Crystal	Space group	Functional	Result
SrFeO4	I41/amd	r2SCANh	largest atomic moment 1.33 μB; magnetisation 0.00 T; lead of parallel spins over the best other order -11 meV per magnetic atom
Pb₂TiO₃(CO₃)	R-3, #148	r²SCAN	density 6.20 g/cm³; energy above competing phases 72 meV/atom; cohesive energy 5.44 eV/atom
Co3Ni2Be4P	Cmmm	r²SCAN	energy of formation -0.38 eV/atom
Sr₂AlRuO₆	I4/mmm, #139	r²SCAN	volume 11.4 Å³/atom
Rb₃Ac₂Ta₃O₁₂	R3, #146	r²SCAN	calculated band gap 3.90 eV
RbBaCuC4	I4mm	r²SCAN	density 3.25 g/cm³; energy above competing phases 257 meV/atom; cohesive energy 5.15 eV/atom
TiVNiZn	F-43m, #216	r²SCAN	energy of formation -0.25 eV/atom
magnesium chloride fluoride	Pnma, #62	GGA-PBE	net moment 0.00 μB/atom